compound & space group & case & theory & remark & result \\
\hline
gas-phase reaction AlCl2(iPr-amd) → AlCl2 + iPr-amd & - & iPr-amd: N,N'-diisopropylacetamidinato & a collision-limit estimate on CCSD(T)//PBE0-D3(BJ) & not checked against measurements & log10 of the upper limit to the high-pressure-limit rate constant (s⁻¹) at 200 °C -38.0; log10 of the upper limit to the high-pressure-limit rate constant (s⁻¹) at 300 °C -27.8; log10 of the upper limit to the high-pressure-limit rate constant (s⁻¹) at 400 °C -20.6 \\
an isolated pair of neutral Mn and Os atoms & - & lowest electronic state found, relative to the separate atoms & scalar-relativistic CCSD(T) & not checked against measurements; lacks spin-orbit coupling, which matters here & interatomic potential at 2 Å 0.203 eV \\
the gas-phase dissociative ionization e⁻ + SbO2Cl → SbO2 + Cl⁺ + 2 e⁻ & - & - & PBE0-D3(BJ)//ωB97X-D3(BJ) & not checked against measurements & thermochemical onset at 0 K 15.46 eV \\
bare Cu2O(111) & - & ordered monolayer of the amine C4H11N (R-NH2 → RNH2*, R = butyl), 3.23 molecules per nm², 1 per cell & BEEF-vdW on rev-vdW-DF2 geometries & not checked against measurements; a non-stoichiometric surface may be more stable; includes a rearrangement of the surface & reaction energy per molecule relative to the uncoated surface and gas-phase molecules (negative = favorable) -1.64 eV \\
RhCl(CO) + H$_{2}$ → RhH$_{2}$Cl(CO) (gas phase, oxidative addition) & - & - & PBE0-D3(BJ)//ωB97X-D3(BJ) & the same calculation in ωB97M-V missed its lab check on transition metals' reaction enthalpies & H(products) − H(reactants) at 298 K -117.5 kJ/mol \\
zinc-blende GaP & F-43m & vacancy of Ga next to a vacancy of P, charge +2, spin 1, about Cs symmetry, nucleus: P with 4 Ga at 2.36 to 2.37 Å, 3.89 Å from the atom with the most spin, mean of 2 alike & DD-PBE0 on HSE06 geometries & - & local spin population from Voronoi analysis 0.040 electrons \\
4H-silicon carbide & - & substitutional N on the C site complexed with a vacant C site (N$_{\mathrm{C}}$–Vac$_{\mathrm{C}}$), 4H polytype, charge 0, spin 1/2, on the hexagonal site of C and the quasi-cubic site of C, about Cs symmetry, nucleus: N with 3 Si at 1.79 to 1.80 Å, part of the defect, 3.62 Å from the atom with the most spin & HSE & - & ¹⁴N HFC principal value A$_{ii}$ (lowest in magnitude) -2.21 MHz; nitrogen-14 hyperfine interaction tensor eigenvalue with the middle absolute value -2.22 MHz; largest-magnitude principal value of the ¹⁴N hyperfine tensor -2.83 MHz; core spin-polarisation contribution to the ¹⁴N Fermi contact term 0.25 MHz \\
gaseous Ga(OMe)3 & - & name: trimethoxogallium & ωB97X-D3(BJ) & - & Ga partial atomic charge (Hirshfeld) 0.69 e; stockholder (Hirshfeld) charge per MeO ligand -0.23 e \\
HfO$_{2}$ in the tetragonal P42/nmc structure with Mg replacing 3.12% of the cations, charge-balanced by vacancies on 1.56% of the O sites & - & polar-phase (001) in-plane lattice, ε$_{∥}$ = 0%, this phase in its lowest-energy epitaxial orientation, single quasirandom Hf$_{31}$MgO$_{63}$ supercell & GGA-PBEsol & the same calculation in r2SCAN+rVV10 missed its lab check; the tetragonal cell is distorted, and is tetragonal only on average & energy above the polar Pca2_1 film 55.8 meV per formula unit \\
initially bare Cu(111), then modified (added F: 1.5 per nm²) & - & recoil ejection of F from the surface, kick along the outward normal to the F atom, which has 3 F-Cu bonds to the surface and is outermost, 0.66 nm² cell at 0 K & PBEsol on r2SCAN geometries & the same calculation in r2SCAN missed its lab check on differences between elements' cohesive energies & unrelaxed binding energy of F (cost of removal as a neutral atom, all atoms fixed) 4.41 eV \\
amorphous InGaZnO4 of low density (4.75 g/cm³) & - & Ga atom (bonded to 4 O at 1.81 to 1.87 Å), defect-free, quenched sample 7 & r²SCAN & such values missed their lab check; a learned potential made the glass & ⁷¹Ga C_Q -12.4 MHz; asymmetry parameter of the nuclear quadrupole interaction 0.51 \\
α-quartz SiO2 & P3221 & Sn on Si's site next to interstitial O, charge +1, spin 1/2, about C1 symmetry, nucleus: Si with 4 O at 1.59 to 1.62 Å, 5.17 Å from the atom with the most spin & r2SCAN on HSE06 geometries & - & local spin population from Voronoi analysis 0.000 electrons \\
hydroxylated bixbyite In2O3(111), with 3.4 bridging OH per nm², after replacing 3.4 OH per nm² by Cl & - & 1.78 nm² cell & r2SCAN+rVV10 & - & vacuum-level shift ΔE$_{vac}$ from the unmodified surface, with the slab-interior potential as reference 1.72 eV \\
Na$_{2}$Si$_{2}$O$_{5}$ (amorphous) & - & reaction Si-O + H2O → Si-OH + H-O of one molecule with one Si-O bond, at a 1.63 Å scissile bond chosen as representative, where the attacked silicon has 4 O ligands and the leaving oxygen binds 2 Si and 1 Na at 117° and 122° to the bond & PBE0-D3(BJ) on r2SCAN+rVV10 geometries & barely checked against measurements; a learned potential made the glass; other bonds change too; probably about 0.2 eV too low, to judge by coupled cluster on molecules; the search is unsure in glasses with a metal; the highest of 2 saddles; includes the molecule's move from another atom, where it may react more easily; a higher saddle may lie on the way & ΔE‡ relative to the molecule's lowest minimum beside the bond 2.17 eV \\
graphite (0001) substrate & - & one impact of a neutral 14 eV Ar atom, target at 0 K, bombarded at 60° to the normal, line of incidence 1.80 and 0.95 Å from two C atoms in the top surface plane, depth zero at the highest host atom, negative on the vacuum side & r2SCAN molecular dynamics & one trajectory, not a mean & potential energy gained by the system at time 49.2 fs 2.98 eV; potential energy gained by the system at time 51.1 fs 3.03 eV; potential energy gained by the system at time 70.2 fs 2.60 eV; potential energy gained by the system at time 89.4 fs 2.30 eV; potential energy gained by the system at time 108.4 fs 2.54 eV; potential energy gained by the system at time 127.5 fs 2.30 eV \\
hydrolysis of the Si–C bond of Si(CH$_{3}$)$_{2}$(OH)-CH$_{3}$ (a low-k organosilicate cluster model) in aqueous solution & - & 3 further explicit waters, in pure water, dissociative path & LC-ωPBE-D3(BJ)/SMD//B3LYP-D4 & this method missed its lab check & free energy of the pre-reaction complex with respect to the isolated reactants at 25 °C 15.9 kJ/mol; Gibbs energy of the first transition state relative to the separated reactants (Si-C breaks and 3 H transfers, 25 °C) 203.8 kJ/mol; G$_{rel}$ of the intermediate (bond cleaved without replacement, T = 25 °C, isolated reactants as zero) 123.2 kJ/mol; Gibbs free energy of the product complex relative to the separated reactants at 25 °C -80.8 kJ/mol \\
O-doped wurtzite AlN with O on 6.25% of anion sites and charge-compensating vacancies on 2.08% of cation sites & - & supercell of Al$_{47}$N$_{45}$O$_{3}$, σ$_{ij}$ = 0 for all components & r2SCAN+rVV10 & - & effective coordination of Al atoms 4.0; average first-shell bond length of Al 1.882 Å; effective coordination of N atoms 4.0; average first-shell bond length of N 1.886 Å; effective coordination of O atoms 3.0; average first-shell bond length of O 1.818 Å \\
one H sitting in an O vacancy of amorphous Ga-Zn oxide having Ga:Zn = 1:1 & - & +1 charge state, H–Ga and H–Zn bond lengths 1.66 and 1.71 Å, shortest H···O distance 2.83 Å & r²SCAN & a learned potential made the glass; this method's wavenumbers just missed their lab check & wavenumber of the stiffest harmonic H mode 1640 cm⁻¹; Bader charge of H -0.42 e \\
slab model of the monoclinic ZrO$_{2}$ (110) surface (P21/c, free-standing, 8 cation layers) & - & double-sided NH$_{3}$ adsorption, 1 per side per 39 Å² cell & r2SCAN+rVV10 & the same calculation in HSE06 missed its lab check; sensitive to the arrangement of H; the k-mesh can miss a band edge & ionization energy from the bulk VBM averaged over both surfaces 4.88 eV \\
gas-phase dissociative electron attachment e⁻ + 1,2,4,5-C6H2F4 → C6HF4 (SMILES Fc1[c]c(F)c(F)cc1F) + H⁻ & - & parent molecule: 1,2,4,5-tetrafluorobenzene & r2SCAN-D4//ωB97X-D3(BJ) & not checked against measurements & thermochemical onset at 0 K 4.13 eV \\
nitrogen substituting for oxygen in amorphous indium gallium zinc oxide (In:Ga:Zn = 3:2:1) & - & E$_{F}$ at CBM, vs. ½N$_{2}$ and ½O$_{2}$, original O-site coordination: 1 Ga (2.00 Å) + 3 In (2.15, 2.17, 2.23 Å) & r²SCAN & a learned potential made the glass; not checked against measurements, and a related check on crystals missed; a single hole may be bound too weakly; one site in one model & E$_{f}$ (q = 0) 4.99 eV \\
SiCl$_{3}$N(CH$_{3}$)$_{2}$ adsorbed on Si-terminated MnP-type RhSi(011) (axes b < a < c) & - & - & optB88-vdW//rev-vdW-DF2 & the same calculation in rev-vdW-DF2 missed its lab check & binding energy to the surface (negative if bound) -1.11 eV; ΔE$_{form}$ against gas-phase CH$_{4}$, NH$_{3}$, SiH$_{4}$, HCl and H$_{2}$ -2.32 eV \\
decomposition of surface-bound SiH$_{2}$Cl to surface-bound SiH$_{2}$ and chlorine adatom on Mo(321) & - & - & rev-vdW-DF2 & this method missed its lab check; further bonds break past the saddle & transition-state energy relative to the adsorbed reactant 0.14 eV \\
α-alumina & - & substitutional Zr on the Al site (Zr$_{\mathrm{Al}}$), charge 0, spin 1/2, about C1 symmetry, nucleus: Zr with 6 O at 1.99 to 2.19 Å, part of the defect and with the most spin & PBEsol on HSE06 geometries & not checked against measurements & quadrupolar coupling constant of ⁹¹Zr -51.1 MHz \\
formation of the Cl⁺ fragment ion from gaseous TiF$_{2}$Cl⁺ by neutral loss of TiF$_{2}$ & - & - & ωB97M-V//ωB97X-D3(BJ) & not checked against measurements & dissociation energy at 0 K 8.35 eV \\
aqueous-phase ligand exchange [Ru(H$_{2}$O)$_{6}$]²⁺ + C$_{2}$H$_{3}$O$_{2}$⁻ → [Ru(C$_{2}$H$_{3}$O$_{2}$)(H$_{2}$O)$_{5}$]⁺ + H$_{2}$O & - & ligand, in any protonation state: acetate & DLPNO-CCSD(T)/CBS//B3LYP-D4 plus ωB97M-V/SMD solvation with no outer waters & the same calculation in ωB97M-V/SMD missed its lab check; the method's mean absolute error on like measurements is 9.5 log units & log₁₀ K$_{bind}$ (25 °C) 8.8 \\
β-Ga2O3 (C2/m) with H on 1.67% of the O sites (9.5×10²⁰ cm⁻³) & - & periodic array of neutral dopants, site beside 3 Ga (1 of them tetrahedral), at the undoped r2SCAN lattice, site symmetry m, no spin-orbit coupling & LAK on r2SCAN geometries & not checked against measurements; another form is close in energy, and other methods may prefer it & number of conduction-band electrons per donor 1 \\
a-Si$_{3}$N$_{4}$ with 4.3 NH$_{2}$/nm² and 4.3 NH/nm² & - & reaction N-[C4H8O]* + Hf(MeCp)2Me(OMe) → N-Hf(MeCp)2(OMe)* + [C4H8O]Me* (Hf(MeCp)2Me(OMe) = methoxo(methyl)bis(methylcyclopentadienyl)hafnium) at a full inhibitor layer of butanal (bound by butanal → C4H8O*; 0.9 per nm²), at a gas pressure of 10 Pa, in a 1.16 nm² simulation cell & transition-state theory on HSE06-D3(BJ)//r2SCAN+rVV10 & not checked against measurements; a structure isn't fully relaxed; from a constrained structure, not a true saddle; its edge-sharing tetrahedra may be unusually reactive; one patch of a glass that a learned potential made; the final products' energy is unknown; the slab has a lower form; with estimated vibrations & log10 of the site-normalized net reaction rate in s⁻¹ at 150 °C, with competing channels neglected -45.9; log10 of the site-normalized net reaction rate in s⁻¹ at 250 °C, with competing channels neglected -38.0; log10 of the site-normalized net reaction rate in s⁻¹ at 350 °C, with competing channels neglected -32.6 \\
amorphous GaZnO_x (Ga/Zn = 1/2) & - & Zn atom (neighbours O at 1.92, 1.94, 1.97 and 2.17 Å; nearest metal Ga at 2.91 Å; 2.41 Å from the defect) at interstitial H (charge +1; as a hydroxyl; nearest metals Zn at 2.3 Å, Zn at 2.4 Å, Ga at 2.5 Å, Zn at 2.5 Å and Zn at 2.6 Å) & r²SCAN & not checked against measurements; a learned potential made the glass; without the cell's charged background, about 0.2 eV higher per unit of positive charge; with the core hole its sign may differ & Zn 1s XPS binding energy shift (initial-state approximation) referenced to the mean of all Zn sites in the defect-free film 0.62 eV; Zn 1s BE shift (initial state only, same atom, defective minus pristine) 0.39 eV \\
cubic indium phosphide & F$\bar{4}$3m & substitutional Bi on the In site (Bi$_{\mathrm{In}}$) & G0W0 from r2SCAN + r2SCAN+rVV10 relaxation energies & spin-orbit coupling matters here, and is left out; not converged with the cell's size; not checked against measurements & E(+/0) - E$_{VBM}$ 0.80 eV \\
amorphous In-Ga-Zn oxide (In:Ga:Zn = 2:2:1) & - & In atom (bonded to 6 O; 3.60 Å from the defect) at interstitial H (charge +1; as a hydroxyl; nearest metals In at 2.3 Å, In at 2.6 Å, In at 2.7 Å, In at 2.7 Å and Ga at 3.0 Å) & r²SCAN & not checked against measurements; a learned potential made the glass; includes a lasting rearrangement of the glass; without the cell's charged background, about 0.2 eV higher per unit of positive charge; with the core hole its sign may differ & In 1s XPS binding energy shift (initial-state approximation) referenced to the mean of all In sites in the defect-free film -0.16 eV; In 1s BE shift (initial state only, same atom, defective minus pristine) -0.01 eV \\
m-hafnium oxide & - & substitutional Nb on the Hf site complexed with N in an interstitial position (Nb$_{\mathrm{Hf}}$–N$_{\mathrm{i}}$), C1 geometry, q = +2 & PBEsol at r2SCAN's lattice & - & ⟨d(N–O)⟩ over 2 O neighbors of the defect N 1.456 Å \\